{"compound": "SrMoF6", "space_group": "I4/m, no. 87", "system": "(110) surface plane, 13.0 Å slab", "method": "AM05", "WF [eV]": 4.31}
{"compound": "U2Cu4As5", "space_group": "I4/mmm, no. 139", "system": "(101) surface plane, 11.7 Å slab", "method": "GGA-PBEsol", "WF [eV]": 4.27}
{"compound": "Sc3IrGa2Al3", "system": "(10-10) film, about 12 Å thick (on the ordered crystal's own axes), with In for the outermost Ga", "method": "GGA-PBEsol", "WF [eV]": 3.82}
{"compound": "MgCu3Zn2", "system": "slab model of the (10-10) surface, thickness ~11 Å, Ni replacing the outermost Cu atoms", "method": "GGA-PBEsol", "WF [eV]": 4.34}
{"compound": "Sc3Ga4Ge2", "space_group": "P-62m, no. 189", "system": "(10-10) surface plane, 17.8 Å slab", "method": "r²SCAN+SOC", "WF [eV]": 3.57}
{"compound": "FeCo4Al5", "space_group": "P4/mmm, no. 123", "system": "(110) surface plane, 8.0 Å slab", "method": "GGA-PBEsol", "WF [eV]": 4.87}
{"compound": "La3ZnN", "system": "slab model of the (11-20) surface, ca. 11 Å thick, in the ordered crystal's own setting", "method": "GGA-PBEsol", "WF [eV]": 2.29}
{"compound": "CrRh3", "space_group": "Pm-3m, no. 221", "system": "(111) surface plane, 4.3 Å slab", "method": "PBEsol+SOC", "WF [eV]": 5.03}
{"compound": "Sc2O", "space_group": "I41/amd", "system": "(001) surface, 12.0 Å film", "method": "r²SCAN", "WF [eV]": 3.09}
{"compound": "Pt4Pd5Ge4", "space_group": "I4/m", "system": "(101) surface, 7.4 Å film", "method": "GGA-PBEsol", "WF [eV]": 5.13}
{"compound": "Mg4Sc5Al", "space_group": "P4/mmm", "system": "(110) surface, 5.0 Å film", "method": "HISS", "WF [eV]": 3.65}
{"compound": "Ru2RhAl3", "space_group": "P-3m1, no. 164", "system": "(10-10) surface plane, 14.6 Å slab", "method": "r²SCAN", "WF [eV]": 4.46}
{"compound": "AgCu4", "space_group": "P4/nmm", "system": "(001) surface, 17.1 Å film", "method": "r²SCAN", "remark": "doubtful: this method may have relaxed the cell to another structure than the given one", "WF [eV]": 4.25}
{"compound": "ordered ZrSe1.5Te0.5", "space_group": "C2/m, no. 12", "system": "2D sheet, 2 monolayers", "method": "vdW-DF-C09", "WF [eV]": 5.18}
{"compound": "HfTi2C2", "space_group": "R-3m, no. 166", "system": "(11-20) surface plane, 7.9 Å slab", "method": "HSE", "WF [eV]": 3.23}
{"compound": "NbMoS3Se", "system": "arsenic on the selenium site in a sheet, substituted fraction x = 1/6", "method": "r²SCAN", "remark": "doubtful", "WF [eV]": 5.89}